The reaction NH2* + phenol → OPh* + NH3 on a-Si3N4 surface bearing 4.3 NH2 groups and 4.3 NH groups per nm² (lateral cell area 1.16 nm², under 10 Pa of gas) was studied in transition-state theory on r2SCAN+rVV10 (remark: this method missed its lab check on sticking probabilities; its edge-sharing tetrahedra may be unusually reactive; one patch of a glass that a learned potential made; the slab has a lower form; with estimated vibrations), where its log10 of the net rate per site in s⁻¹, ignoring competing reactions (150 °C) equals -3.8, its log10 of the net rate per site in s⁻¹, ignoring competing reactions (250 °C) equals -3.3, its log10 of the net rate per site in s⁻¹, ignoring competing reactions (350 °C) equals -3.0 and its log10 of the net rate per site in s⁻¹, ignoring competing reactions (450 °C) equals -2.7.
Within scalar-relativistic r2SCAN, an isolated pair of neutral Xe and Cs atoms (lowest electronic state found, classical scattering by the repulsive part of the potential, Xe striking Cs at rest, by laboratory energy) (remark: not checked against measurements) is found to have a nuclear stopping cross section (at 199 eV) of 710 eV Å², a nuclear stopping cross section (at 596 eV) of 1250 eV Å², a nuclear stopping cross section (at 1988 eV) of 2210 eV Å² and a nuclear stopping cross section (at 5964 eV) of 3450 eV Å².
Within r2SCAN+rVV10, layered hexagonal (held flat) Al0.83Sc0.17N with compensating vacancies on 4.17% of the cation sites and compensating vacancies on 4.17% of the N sites (stress-free, one quasi-random Al38Sc8N46 cell) is found to have an effective coordination number of Al of 4.4, a mean bond length of Al of 1.946 Å, an effective coordination number of Sc of 4.6, a mean bond length of Sc of 2.083 Å, an effective coordination number of N of 4.4 and a mean bond length of N of 1.964 Å.
MoOCl* → MoO* + Cl* on Mo(110) was studied in optB88-vdW//rev-vdW-DF2 (remark: the same calculation in rev-vdW-DF2 missed its lab check), where its activation barrier from the adsorbed reactant equals 0.39 eV.
Within transition-state theory on ωB97M-V//r2SCAN+rVV10, H2 adsorbed on a full inhibitor layer of methanesulfonic acid (bound by MeSO3H + OH* → CH3SO3* + H2O; 0.7 per nm²) on methylated amorphous SiO2 (a model of SiOCH), with 2.8 Si-CH3 and 1.4 OH per nm² (1.45 nm² cell, gas at 10 Pa) (remark: r2SCAN+rVV10 missed its lab check on layers' densities and losses; one patch of a glass that a learned potential made; the slab may have a lower form) is found to have a log10 of the equilibrium fractional coverage by the intact molecule, ignoring reactions (250 °C) of -6.7.
Within r2SCAN-D4/SMD//B3LYP-D4, the breaking of the Ge-Si bond in a cluster model of SiGe, Ge(SiH3)(OH)2-SiH3, on reaction with F⁻ in the aqueous phase (3 extra explicit H2O, [etchant] = 1 M, associative pathway) (remark: this method missed its lab check) is found to have a Gibbs energy of the reactant complex relative to the separated reactants (25 °C) of 16.7 kJ/mol, a Gibbs energy of the first transition state relative to the separated reactants (Ge-F forms, 25 °C) of 42.0 kJ/mol, a Gibbs energy of the first intermediate relative to the separated reactants (adduct, 25 °C) of 33.4 kJ/mol, a Gibbs energy of the second transition state relative to the separated reactants (Ge-Si breaks, 25 °C) of 118.3 kJ/mol, a Gibbs energy of the second intermediate relative to the separated reactants (with the bond broken and a new group on the center, 25 °C) of 112.1 kJ/mol and a Gibbs energy of the third transition state relative to the separated reactants (H transfer, 25 °C) of 107.8 kJ/mol.
free-standing 1T-HfS2 monolayer with Y at the Hf site was studied in HSE06 (remark: a shallow level, mostly set by the cell's size; depends on the cell's size; such values missed their lab check), where its transition level above valence band (0/-1) equals 0.26 eV, its transition level below conduction band (0/-1) equals 1.92 eV and its transition level relative to the vacuum level (0/-1) equals -6.80 eV.
Within CCSD(T)//ωB97X-D3(BJ), dissociative electron attachment to gas-phase CHClI2 yielding H⁻ and CClI2 (remark: not checked against measurements) is found to have a thermochemical threshold energy at 0 K of 3.16 eV.
Co(CO)3(NO) adsorbed on hydroxylated α-Al2O3(0001), with 15.3 bridging OH per nm² (coverage 0.73 per nm², intact) was studied in r2SCAN+rVV10 (remark: not checked against measurements), where its adsorption energy (negative if bound) equals -0.51 eV.
Within r2SCAN, a Si interstitial (Si_{i}) in Rh2Si (Pnma) (Rh-site Si-Rh dumbbell, lowest-energy of those found) is found to have a relaxation volume (96-site supercell) of 19.2 Å³ and a Bader charge of the interstitial Si atom of 1.47 e.
rutile-type TiO2 with 1 substitutional Ba on the Ti sublattice and 1 vacancy on the O sublattice per 16-formula-unit cell (most favorable arrangement found, P1 symmetry, no external stress) was studied in r2SCAN+rVV10 (remark: not checked against measurements; the rutile cell is partly reconstructed; the rutile cell can't hold a distortion that may lower it), where its theoretical band gap equals 2.5 eV.
An inhibitor layer of butanethiol (bound by BuSH + OH* → C4H9S* + H2O) on OH-terminated amorphous HfO2 (6.7 OH nm⁻²) (1.19 nm² surface unit cell) was studied in ωB97M-V//r2SCAN+rVV10 (remark: r2SCAN+rVV10 missed its lab check on layers' densities and losses; one patch of a glass that a learned potential made), where its saturation coverage (until sites run out or further molecules gain over 0.6 eV less than the first) equals 3.3 molecules per nm².
the gas-phase dissociative electron attachment e⁻ + Ir(OMe) → Ir⁻ + OCH3 was studied in ωB97M-V//ωB97X-D3(BJ) (remark: not checked against measurements), where its thermochemical threshold energy at 0 K equals 1.39 eV.
The band of the umbrella of SiH3 bonded to Si (one mode per cell) at the reacting site after the step SiH2(g) + H* → SiH3* (at a surface Si atom at a step's edge; with very narrow terraces) on H/4H-SiC(000-1) with bilayer steps (2.6 nm² supercell) was studied in PBEsol (remark: not checked against measurements; the product may have lower forms), where its infrared intensity (per cell, field normal to the surface) equals 41 km/mol.
Within RPBE//r2SCAN+rVV10, the reaction Br(g) → Br(surface) on NiAl(110) slab, initially bare, with Br surface coverage of 13.0 atoms per square nanometre (surface unit cell of 0.92 nm²) (remark: r2SCAN+rVV10 missed its lab check; a rebuilt layer, which a real surface needn't reach) is found to have a mean reaction energy (from zero up to this coverage) of -2.21 eV.
a polar o-phase (Pca21) ZrO2 (011) film with 8 layers of metal ions and vacuum on both sides (c as the polar axis, uptake of 3 HF per surface in a 38 Å² cell) was studied in PBEsol on r2SCAN+rVV10 geometries (remark: not checked against measurements), where its energy of the crystal that it was cut from relative to the bulk monoclinic (P21/c) phase equals 52.3 meV per cation.